DFT results

Cu8Al [I4/mmm], (100) surface, 7.6 Å film by TM (remark: doubtful: it includes the strain energy of another functional's geometry) → specific surface energy 2.15 J m⁻²
Sr2Au2Al(100) surface [Fdd2], slab thickness = 5.4 Å by HSEsol → density of electronic states g(E) within roughly 0.2 eV on either side of the Fermi level 0.647 states/eV per atom
Mo2SSeTe2 [Cm] by PET-MAD-S 1.6+D3(BJ) (machine-learned potential) (remark: without LO-TO splitting) → highest phonon wavenumber at q = 0 (without LO–TO splitting) 367 1/cm
Al2PAs [P21/m] by HSEsol → theoretical bandgap energy 0.97 eV